Simulation summary

At the r2SCAN+rVV10 level, C4H14Cl2N2OV [C2/c] shows a number of electrons in occupied 2p states per C atom of 3.1, a VBM-referenced center of mass of the occupied C 2p partial DOS of -5.85 eV, a number of electrons in occupied 2p states per O atom of 4.6, a VBM-referenced center of mass of the occupied O 2p partial DOS of -3.96 eV, a number of electrons in occupied 3p states per Cl atom of 5.6 and a VBM-referenced center of mass of the occupied Cl 3p partial DOS of -2.92 eV. At the r2SCAN+rVV10 level, RbInAl2Cl8 [R-3] shows a number of electrons in occupied 3p states per Cl atom of 5.5 and a VBM-referenced center of mass of the occupied Cl 3p partial DOS of -2.26 eV. At the r2SCAN level, YNiRhSn [F-43m] shows a number of electrons in occupied 5s states per Sn atom of 1.3, a barycentre of the filled part of the Sn 5s band referenced to the Fermi energy of -8.34 eV, a number of electrons in occupied 5p states per Sn atom of 2.9 and a barycentre of the filled part of the Sn 5p band referenced to the Fermi energy of -3.47 eV. According to r2SCAN+U, Cs3UF8 [P6_3mc] has a number of electrons in occupied 2p states per F atom of 5.5 and a VBM-referenced center of mass of the occupied F 2p partial DOS of -3.19 eV. At the r2SCAN level, La2AlRhO6 [Fm-3m] shows a number of electrons in occupied 4d states per Rh atom of 7.2, a VBM-referenced center of mass of the occupied Rh 4d partial DOS of -2.86 eV, a number of electrons in occupied 2p states per O atom of 5.0 and a VBM-referenced center of mass of the occupied O 2p partial DOS of -4.03 eV. At the r2SCAN level, Ni7IrPt4 [P-3m1] shows a number of electrons in occupied 3d states per Ni atom of 8.7, a barycentre of the filled part of the Ni 3d band referenced to the Fermi energy of -2.16 eV, a number of electrons in occupied 5d states per Ir atom of 8.0, a barycentre of the filled part of the Ir 5d band referenced to the Fermi energy of -3.78 eV, a number of electrons in occupied 5d states per Pt atom of 9.0 and a barycentre of the filled part of the Pt 5d band referenced to the Fermi energy of -3.99 eV. According to r2SCAN+U, Mg2Mn3O8 [P6_3mc] has a number of electrons in occupied 3d states per Mn atom of 4.8, a VBM-referenced center of mass of the occupied Mn 3d partial DOS of -4.08 eV, a number of electrons in occupied 2p states per O atom of 5.1 and a VBM-referenced center of mass of the occupied O 2p partial DOS of -2.97 eV. According to r2SCAN, CuZn2In [P2_1/m] has a number of electrons in occupied 3d states per Cu atom of 9.8, a barycentre of the filled part of the Cu 3d band referenced to the Fermi energy of -3.75 eV, a number of electrons in occupied 3d states per Zn atom of 10, a barycentre of the filled part of the Zn 3d band referenced to the Fermi energy of -7.76 eV, a number of electrons in occupied 5s states per In atom of 1.5 and a barycentre of the filled part of the In 5s band referenced to the Fermi energy of -5.84 eV. According to r2SCAN, Ag2ZrSn [P4/mmm] has a number of electrons in occupied 4d states per Ag atom of 9.8, a barycentre of the filled part of the Ag 4d band referenced to the Fermi energy of -4.80 eV, a number of electrons in occupied 4d states per Zr atom of 3.2, a barycentre of the filled part of the Zr 4d band referenced to the Fermi energy of -1.86 eV, a number of electrons in occupied 5s states per Sn atom of 1.4 and a barycentre of the filled part of the Sn 5s band referenced to the Fermi energy of -7.57 eV. According to r2SCAN+rVV10, CsKBr2F2 [I4mm] has a number of electrons in occupied 5p states per Cs atom of 5.9, a VBM-referenced center of mass of the occupied Cs 5p partial DOS of -5.80 eV, a number of electrons in occupied 3p states per K atom of 6.0, a VBM-referenced center of mass of the occupied K 3p partial DOS of -11.62 eV, a number of electrons in occupied 4p states per Br atom of 5.0 and a VBM-referenced center of mass of the occupied Br 4p partial DOS of -1.94 eV. According to r2SCAN, Sc4Co2Ag [R-3m] has a number of electrons in occupied 3d states per Sc atom of 1.9, a barycentre of the filled part of the Sc 3d band referenced to the Fermi energy of -1.51 eV, a number of electrons in occupied 3d states per Co atom of 8.0, a barycentre of the filled part of the Co 3d band referenced to the Fermi energy of -1.71 eV, a number of electrons in occupied 4d states per Ag atom of 9.7 and a barycentre of the filled part of the Ag 4d band referenced to the Fermi energy of -5.70 eV. At the r2SCAN level, Ti5VSe10 [P-1] shows a number of electrons in occupied 3d states per Ti atom of 2.7, a barycentre of the filled part of the Ti 3d band referenced to the Fermi energy of -2.99 eV, a number of electrons in occupied 3d states per V atom of 3.8, a barycentre of the filled part of the V 3d band referenced to the Fermi energy of -1.89 eV, a number of electrons in occupied 4p states per Se atom of 4.5 and a barycentre of the filled part of the Se 4p band referenced to the Fermi energy of -3.48 eV. According to r2SCAN, ZrTi2Ni2Pd2As4 [Pm] has a number of electrons in occupied 4d states per Pd atom of 9.2, a barycentre of the filled part of the Pd 4d band referenced to the Fermi energy of -3.72 eV, a number of electrons in occupied 4s states per As atom of 1.6, a barycentre of the filled part of the As 4s band referenced to the Fermi energy of -12.23 eV, a number of electrons in occupied 4p states per As atom of 3.8 and a barycentre of the filled part of the As 4p band referenced to the Fermi energy of -4.34 eV. According to r2SCAN, Sr3W2O9 [C2/c] has a number of electrons in occupied 5d states per W atom of 3.1, a VBM-referenced center of mass of the occupied W 5d partial DOS of -4.15 eV, a number of electrons in occupied 2p states per O atom of 5.0 and a VBM-referenced center of mass of the occupied O 2p partial DOS of -2.19 eV. According to r2SCAN, Zr3TiSb2P2 [P3m1] has a number of electrons in occupied 4d states per Zr atom of 3.2, a barycentre of the filled part of the Zr 4d band referenced to the Fermi energy of -2.73 eV, a number of electrons in occupied 3d states per Ti atom of 3.0, a barycentre of the filled part of the Ti 3d band referenced to the Fermi energy of -2.16 eV, a number of electrons in occupied 5s states per Sb atom of 1.6 and a barycentre of the filled part of the Sb 5s band referenced to the Fermi energy of -9.65 eV. According to r2SCAN, UPdCu4 [F-43m] has a number of electrons in occupied 6d states per U atom of 3.3, a barycentre of the filled part of the U 6d band referenced to the Fermi energy of -3.11 eV, a number of electrons in occupied 5f states per U atom of 2.9, a barycentre of the filled part of the U 5f band referenced to the Fermi energy of -0.71 eV, a number of electrons in occupied 4d states per Pd atom of 9.3 and a barycentre of the filled part of the Pd 4d band referenced to the Fermi energy of -2.96 eV. At the r2SCAN level, Ag2CoTi2S6 [C2/m] shows a number of electrons in occupied 4d states per Ag atom of 9.8, a VBM-referenced center of mass of the occupied Ag 4d partial DOS of -4.12 eV, a number of electrons in occupied 3d states per Co atom of 7.6, a VBM-referenced center of mass of the occupied Co 3d partial DOS of -2.22 eV, a number of electrons in occupied 3d states per Ti atom of 2.6 and a VBM-referenced center of mass of the occupied Ti 3d partial DOS of -3.08 eV. According to r2SCAN, La6Ru2IrAu [R3] has a number of electrons in occupied 5d states per Ir atom of 8.0, a barycentre of the filled part of the Ir 5d band referenced to the Fermi energy of -2.79 eV, a number of electrons in occupied 5d states per Au atom of 9.5 and a barycentre of the filled part of the Au 5d band referenced to the Fermi energy of -5.24 eV. According to r2SCAN+U, MnVAsO6 [P-31c] has a number of electrons in occupied 4p states per As atom of 1.1, a VBM-referenced center of mass of the occupied As 4p partial DOS of -6.76 eV, a number of electrons in occupied 2p states per O atom of 4.9 and a VBM-referenced center of mass of the occupied O 2p partial DOS of -3.95 eV. According to r2SCAN, HfP2 [P4/nmm] has a number of electrons in occupied 5d states per Hf atom of 3.1, a barycentre of the filled part of the Hf 5d band referenced to the Fermi energy of -3.77 eV, a number of electrons in occupied 3p states per P atom of 3.5 and a barycentre of the filled part of the P 3p band referenced to the Fermi energy of -3.80 eV. According to r2SCAN, LaScPt2Al [I-4m2] has a number of electrons in occupied 5d states per Pt atom of 9.0, a barycentre of the filled part of the Pt 5d band referenced to the Fermi energy of -3.85 eV, a number of electrons in occupied 3p states per Al atom of 2.3 and a barycentre of the filled part of the Al 3p band referenced to the Fermi energy of -3.08 eV. According to r2SCAN, La3Ni [Cmcm] has a number of electrons in occupied 5d states per La atom of 2.3, a barycentre of the filled part of the La 5d band referenced to the Fermi energy of -1.27 eV, a number of electrons in occupied 4f states per La atom of 0.1, a barycentre of the filled part of the La 4f band referenced to the Fermi energy of -1.11 eV, a number of electrons in occupied 3d states per Ni atom of 8.8 and a barycentre of the filled part of the Ni 3d band referenced to the Fermi energy of -2.04 eV. At the r2SCAN+rVV10 level, MnTaTe4 [C2/m] shows a number of electrons in occupied 5p states per Te atom of 4.4 and a barycentre of the filled part of the Te 5p band referenced to the Fermi energy of -2.97 eV. According to r2SCAN, Ba5GaAl5 [P-6m2] has a number of electrons in occupied 5p states per Ba atom of 6.0, a barycentre of the filled part of the Ba 5p band referenced to the Fermi energy of -14.12 eV, a number of electrons in occupied 4s states per Ga atom of 1.7, a barycentre of the filled part of the Ga 4s band referenced to the Fermi energy of -5.22 eV, a number of electrons in occupied 4p states per Ga atom of 3.2 and a barycentre of the filled part of the Ga 4p band referenced to the Fermi energy of -0.60 eV. At the r2SCAN level, Y4PtZn2Al [R-3m] shows a number of electrons in occupied 3p states per Al atom of 2.6 and a barycentre of the filled part of the Al 3p band referenced to the Fermi energy of -1.99 eV. At the r2SCAN+U level, BaLa3Cr3TiO12 [Pmmm] shows a number of electrons in occupied 3d states per Cr atom of 4.1, a VBM-referenced center of mass of the occupied Cr 3d partial DOS of -2.45 eV, a number of electrons in occupied 3d states per Ti atom of 1.9, a VBM-referenced center of mass of the occupied Ti 3d partial DOS of -4.43 eV, a number of electrons in occupied 2p states per O atom of 5.0 and a VBM-referenced center of mass of the occupied O 2p partial DOS of -3.36 eV. At the r2SCAN level, MoCr2 [Cmcm] shows a number of electrons in occupied 4d states per Mo atom of 5.2, a barycentre of the filled part of the Mo 4d band referenced to the Fermi energy of -2.84 eV, a number of electrons in occupied 3d states per Cr atom of 5.0 and a barycentre of the filled part of the Cr 3d band referenced to the Fermi energy of -2.37 eV. At the r2SCAN level, Zr10Si7 [P-31m] shows a number of electrons in occupied 4d states per Zr atom of 3.1, a barycentre of the filled part of the Zr 4d band referenced to the Fermi energy of -1.83 eV, a number of electrons in occupied 3p states per Si atom of 3.0 and a barycentre of the filled part of the Si 3p band referenced to the Fermi energy of -2.56 eV. According to r2SCAN, LiAgPu2Se4 [P2/m] has a number of electrons in occupied 4d states per Ag atom of 9.9, a VBM-referenced center of mass of the occupied Ag 4d partial DOS of -3.85 eV, a number of electrons in occupied 6d states per Pu atom of 2.0, a number of electrons in occupied 5f states per Pu atom of 5.3, a VBM-referenced center of mass of the occupied Pu 5f partial DOS of -0.92 eV and a number of electrons in occupied 4p states per Se atom of 4.6. According to r2SCAN+rVV10, C18H16N2S2 [P2_1/c] has a number of electrons in occupied 2p states per C atom of 2.8, a VBM-referenced center of mass of the occupied C 2p partial DOS of -4.94 eV, a number of electrons in occupied 1s states per H atom of 0.7, a VBM-referenced center of mass of the occupied H 1s partial DOS of -5.91 eV, a number of electrons in occupied 2p states per N atom of 3.6 and a VBM-referenced center of mass of the occupied N 2p partial DOS of -3.50 eV. According to r2SCAN+rVV10, Rb2TbTmTe4 [P2/m] has a number of electrons in occupied 4p states per Rb atom of 6.0, a VBM-referenced center of mass of the occupied Rb 4p partial DOS of -11.25 eV, a number of electrons in occupied 5d states per Tb atom of 1.8, a number of electrons in occupied 5d states per Tm atom of 1.8, a number of electrons in occupied 5s states per Te atom of 1.7 and a VBM-referenced center of mass of the occupied Te 5s partial DOS of -10.12 eV. According to r2SCAN, SrCaCu [Immm] has a number of electrons in occupied 3d states per Cu atom of 9.9 and a barycentre of the filled part of the Cu 3d band referenced to the Fermi energy of -2.96 eV.